First-principles data

IrCuAl₄ (I422), neutral V_Ir, 24-atom cell, from the pure elements / PBE (remark: doubtful: it includes the strain energy of another functional's geometry) / energy of formation: 2.4 eV